crystal; symmetry; case; method; remark; result
Ta16V2N9; C2/m; middle pair; BEEF-vdW; -; N(E) within ~0.4 eV of EF 0.431 states/eV per atom
Ba₄AgZn; P4/mmm; Al_Zn defect, 1/4 substitution; HSE06; doubtful: the average over energy may be far from the value at the Fermi level itself, and can even change the other way; N(E) within ~0.4 eV of EF 0.900 states/eV per atom
BaPdSiGe₂; I4mm; Sn_Ge defect, 1/10 substitution; MS-B86bl; -; N(E) within ~0.4 eV of EF 0.347 states/eV per atom
Sr₂AuAl₇; P4mm; Ni_Al defect (site 1 of 5), 1/28 substitution; PBEsol; -; N(E) within ~0.4 eV of EF 0.329 states/eV per atom
AuAg₃In₂; P3m1; Mg_Ag defect (site 4 of 6), 1/24 substitution; PBEsol; -; N(E) within ~0.4 eV of EF 0.329 states/eV per atom
Hf₂GaC; P6₃/mmc; -; HSE06; -; N(E) within ~0.4 eV of EF 0.241 states/eV per atom
Sc₅Si₃; P6₃/mcm; Cd_Sc defect (15-fold site), 1/20 substitution; PBEsol; -; N(E) within ~0.4 eV of EF 0.682 states/eV per atom
Zr₆ZnN; P-1; Nb_Zr defect (13-fold site), 1/18 substitution; PBEsol; -; N(E) within ~0.4 eV of EF 0.876 states/eV per atom
TiV₂MoN₄; P3m1; neutral Va_V defect (site 2 of 2), calculated in a cell of 32 atoms; TASK; -; N(E) within ~0.4 eV of EF 0.348 states/eV per atom
MnNi₂Al₄; R-3m; neutral Va_Ni defect, calculated in a cell of 28 atoms; MS-PBEl; -; "N(E) within ~0.4 eV of EF 0.437 states/eV per atom; spin polarisation in the vicinity of the Fermi level -27.70 %; net spin magnetization integrated over the cell 11.3 μ_B; largest on-site spin moment 3.109 μ_B"
Ti4Mo; P-1; neutral Ti vacancy (next to 4 Mo and 10 Ti), 30-atom cell; HSE06; -; N(E) within ~0.4 eV of EF 0.911 states/eV per atom
Y2SiSe; P4/mmm; neutral B interstitial, 32-atom cell; HISS; -; N(E) within ~0.4 eV of EF 0.183 states/eV per atom
NbVGe₂Sb₂; P4mm; neutral Va_Nb defect, calculated in a cell of 24 atoms; rev-vdW-DF2; -; N(E) within ~0.4 eV of EF 0.403 states/eV per atom
MgWPd₆; P4/mmm; neutral Mg_Pd defect (next to 2 Mg, 8 Pd and 2 W), calculated in a cell of 32 atoms; PBEsol; -; N(E) within ~0.4 eV of EF 0.544 states/eV per atom
TiTaWAl; F-43m; -; BEEF-vdW; -; N(E) within ~0.4 eV of EF 0.659 states/eV per atom
Ca₂Pt₃InGa₄; P-4m2; neutral Pt_Ga defect (site 1 of 3), calculated in a cell of 30 atoms; HLE17; -; N(E) within ~0.4 eV of EF 0.433 states/eV per atom
Hf₂AlN MAX phase; P6₃/mmc; neutral Hᵢ defect, calculated in a cell of 32 atoms; OFR2; -; N(E) within ~0.4 eV of EF 0.334 states/eV per atom
Ti₅In₂N₃; R-3m; -; r2SCAN; -; N(E) within ~0.4 eV of EF 0.507 states/eV per atom
ordered Sc₂Se₀.₅Te₂.₅; C2/m; -; LDA; -; N(E) within ~0.4 eV of EF 0.250 states/eV per atom
YRhGa; Pnma; In_Ga defect, 1/8 substitution; vdW-DF; -; N(E) within ~0.4 eV of EF 0.591 states/eV per atom
NbW₃S₃Se₅; P3m1; -; mTASK; -; N(E) within ~0.4 eV of EF 0.243 states/eV per atom
CaRh2GaSi; P4/nmm; Cu substituting for Ga, 1 in 6; r2SCAN; -; N(E) within ~0.4 eV of EF 0.336 states/eV per atom
ordered Ge₀.₅Si₃.₅C; R3m; -; WC; -; N(E) within ~0.4 eV of EF 0.102 states/eV per atom
PtPdAgAl; P4mm; -; r2SCAN; -; N(E) within ~0.4 eV of EF 0.255 states/eV per atom